Calculated properties

| Formula | Symmetry | System | Method | Remark | Mean distance to the nearest neighbour [Å] | Distance between the film's outermost nuclei [Å] | Shortest distance between two atoms [Å] |
|---|---|---|---|---|---|---|---|
| ZrCu2Si2 | I4/mmm | (100) surface, 9.3 Å film | r2SCAN meta-GGA | - | 2.406 | 7.807 | 2.270 |
| Ti-Fe compound Ti₂Fe | I4/mmm, No. 139 | (001) facet, 9.4 Å film | r2SCAN meta-GGA | doubtful | 2.525 | 7.632 | 2.475 |
| nickel hafnium silicide Ni₂HfSi | Pmma, No. 51 | (001) facet, 12.1 Å film | r2SCAN meta-GGA | - | 2.405 | 10.26 | 2.294 |
| Y3ScIr4 | P4/mmm | (110) surface, 4.6 Å film | r2SCAN meta-GGA | - | 2.744 | 2.617 | 2.614 |
| Sr-Pb compound Sr₂Pb | Pnma, No. 62 | (110) facet, 9.1 Å film | DFT (PBEsol) | - | 3.275 | 8.066 | 3.166 |
| Ba-Pd-Zn compound BaPdZn₂ | R3m, No. 160 | (11-20) facet, 6.6 Å film | r2SCAN meta-GGA | - | 2.694 | 5.085 | 2.485 |
| CsRbBr₂F₂ (100) | I4mm, No. 107 | 10.4 Å film | HSE06 hybrid DFT | - | 2.491 | 15.01 | 2.157 |
| erbium titanium silicide ErTiSi | P4/nmm, No. 129 | (100) facet, 4.0 Å film | DFT (PBEsol) | - | 2.638 | 2.240 | 2.543 |
| Nb | Cccm | (001) surface, 7.2 Å film | r2SCAN meta-GGA | - | 2.738 | 4.583 | 2.738 |
| Ti-Co compound Ti₃Co | Imm2, No. 44 | (100) facet, 8.6 Å film | DFT (PBEsol) | - | 2.333 | 7.154 | 2.267 |
| VCo4Al5 | P4/mmm | (101) surface, 8.3 Å film | DFT (PBEsol) | - | 2.421 | 7.820 | 2.360 |
| Ti-W compound Ti₄W | P2₁/m, No. 11 | (001) facet, 20.7 Å film | r2SCAN meta-GGA | - | 2.635 | 19.62 | 2.513 |